Calculated properties

Within r2SCAN+U, NiMnF4 (I41md) is found to have a largest atomic magnetic moment of 4.22 Bohr magnetons, a magnetization of 0.00 T and an energy gain of the FM state over the most stable alternative spin configuration of -25 meV per magnetic atom.
Li2CdSiS4 (Pmn21) was studied in r²SCAN, where its calculated bandgap energy equals 3.23 eV. When it is measured, the band gap is 3.76 eV (orthorhombic).
CaCrSb (P4/nmm, #129) was studied in r2SCAN+rVV10, where its largest atomic magnetic moment equals 3.83 Bohr magnetons, its magnetization equals 0.00 T and its energy gain of the FM state over the most stable alternative spin configuration equals -426 meV per magnetic atom.
Within DD-r2SCANH with spin-orbit coupling, Cs2PbF6 (Fm-3m) is found to have a calculated bandgap energy of 9.50 eV.
Within GGA-PBE, selenium (Se) (Pm3̄m, #221) is found to have a mass density of 5.78 g/cm^3, a formation energy with respect to competing phases of 185 meV per atom, a cohesive energy of the solid of 2.44 eV atom⁻¹ and a density of states at the Fermi level of 0.52 per eV per atom. Measurements on Se (P3121) find a cohesive energy of 227 kJ/mol (atomisation energy). Measurements on Se (phase not stated) find a density of 4.79 g/cm³ (one of several solid forms).
Hf₄TiN₄Cl (P3̄m1, #164) (no spin) was studied in GGA-PBE, where its cell volume per atom equals 13.7 Å^3/atom.
Rb₃CrO₄ (P2₁/m, #11) was studied in GGA-PBE, where its mass density equals 3.67 g/cm^3, its formation energy with respect to competing phases equals -49 meV per atom, its cohesive energy of the solid equals 4.21 eV atom⁻¹ and its density of states at the Fermi level equals 1.06 per eV per atom.
Within r2SCAN+rVV10, Cs₂Mn₂O₃N (R3, #146) is found to have a formation enthalpy of -1.55 eV atom⁻¹.
ordered Hg₀.₇₅Zn₀.₂₅I (P1̄, #2) was studied in r2SCAN+D4, where its mass density equals 6.76 g/cm^3 and its formation energy with respect to competing phases equals 22 meV per atom.
Within HSEsol, Cs3RbBr4 (Pm-3m) is found to have a calculated bandgap energy of 5.38 eV.
Within r2SCAN+rVV10, aluminum phosphate (AlPO₄) (Cmcm, #63) is found to have a magnetic moment per atom of 0.00 μ_B/atom.
Within HSE06, chromium(II) oxide (CrO) (R3̄m, #166) is found to have a magnetic moment per atom of 0.00 μ_B/atom.
CaUF₆ (P2₁/m, #11) was studied in r²SCAN, where its mass density equals 6.33 g/cm^3 and its cohesive energy of the solid equals 5.75 eV atom⁻¹.
Be₂BPS₆ (C2, #5) was studied in HSEsol, where its cell volume per atom equals 16.3 Å^3/atom.
Ru₂Cl₃F₅ (C2, #5) was studied in r2SCAN+rVV10, where its largest atomic magnetic moment equals 1.08 Bohr magnetons, its magnetization equals 0.24 T, its abs((N_↑ − N_↓)/(N_↑ + N_↓)) at E_F equals 100 % and its energy gain of the FM state over the most stable alternative spin configuration equals 1 meV per magnetic atom.
VCr₂H₅ (P6₃/mmc, #194) was studied in r²SCAN, where its mass density equals 5.05 g/cm^3, its cohesive energy of the solid equals 2.91 eV atom⁻¹ and its density of states at the Fermi level equals 0.32 per eV per atom.
Within r2SCAN+rVV10, Te₂S₃ (Pnma, #62) is found to have a formation enthalpy of 0.14 eV atom⁻¹.
La2BeTiO6 (R-3) was studied in HSE06, where its cell volume per atom equals 10.9 Å^3/atom.
Within r²SCAN, TaW₄Ge₂Si (I4/mcm, #140) is found to have a cell volume per atom of 15.1 Å^3/atom.
sodium copper trifluoride (NaCuF₃) (Ibam, #72) was studied in r²SCAN, where its magnetic moment per atom equals 0.00 μ_B/atom.
Hg2AsCl2 (C2/m) was studied in GGA-PBE, where its calculated minimum direct energy gap equals 1.52 eV.
Within r²SCAN, TaMo₂B₂ (P4/mbm, #127) is found to have a mass density of 11.13 g/cm^3, a formation energy with respect to competing phases of 97 meV per atom, a cohesive energy of the solid of 6.82 eV atom⁻¹ and a density of states at the Fermi level of 0.48 per eV per atom.
Within HSE06, Sr₂RhOsO₆ (I4/m, #87) is found to have a calculated bandgap energy of 1.10 eV.
Within r²SCAN, Cs₃LiPb₅ (I4mm, #107) is found to have a formation enthalpy of -0.30 eV atom⁻¹.